Calculated properties

Task: estimate the r²SCAN result for Li4Y3BiS8 (lithium yttrium bismuth sulfide) (R-3m).
Answer: computed band gap 2.39 eV

Q: What does HSE06 give for TlAmS2 (thallium americium sulfide) (R-3m)?
A: The computed band gap is 1.33 eV.

Task: estimate the HSE06 result for AcCrGeO6 (P-31c).
Answer: computed band gap 2.36 eV

Task: estimate the HSE06 result for NaPb2AcSe4 (sodium lead actinium selenide) (I4/mmm).
Answer: computed band gap 1.26 eV

Task: estimate the HSE06 result for Rb2H2Cl3F (Fmm2).
Answer: computed band gap 6.16 eV

Q: What does HSE06 give for BaTa2O6 (P-31m)?
A: The computed band gap is 5.96 eV.
In the lab, BaTa2O6 (orthorhombic) shows a band gap of 4.1 eV.

Task: estimate the r²SCAN result for the V-Fe-Ru-Zn compound VFeRuZn (F-43m).
Answer: computed band gap 0.00 eV

Task: estimate the HSE06 result for SrSF (C2/m).
Answer: computed band gap 3.93 eV

Q: What does r2SCAN+U give for Rb4NpI7 (rubidium neptunium iodide) (C2/m)?
A: The computed band gap is 2.50 eV.

Q: What does HSE06 give for CaIn2F8 (C2/m)?
A: The computed band gap is 6.41 eV.

Task: estimate the HSE06 result for LaTcO4Br (C2/m).
Answer: computed band gap 1.79 eV

Task: estimate the r2SCAN+rVV10 result for La3YSb2 (lanthanum yttrium antimonide) (Immm).
Answer: computed band gap 0.00 eV